potassium cerium cadmium oxide (K2CeCdO4) in P2/m by HSE06 → calculated direct gap E_g^dir 3.87 eV, bandgap calculated with spin–orbit coupling (SOC) 3.75 eV
OsSbS in P21/c by r2SCAN → elastic stiffness C11 301 GPa, elastic stiffness C12 83.0 GPa, elastic stiffness C13 82.6 GPa, elastic stiffness C22 355 GPa, elastic stiffness C23 68.3 GPa, elastic stiffness C33 314 GPa
titanium tin oxide (Ti3SnO) in Pm-3m by r2SCAN → Re ε_r at 633 nm wavelength -8.8, ε″(633 nm) 18
Sc-Hf-Pt compound Sc2HfPt9 in P4/mmm by r2SCAN → interband part of Im ε(ω) at a photon energy of 0.5 eV 15, interband part of Im ε(ω) at a photon energy of 0.75 eV 23, interband part of Im ε(ω) at a photon energy of 1 eV 17, interband part of Im ε(ω) at a photon energy of 1.25 eV 19, interband part of Im ε(ω) at a photon energy of 1.5 eV 19, interband part of Im ε(ω) at a photon energy of 2 eV 34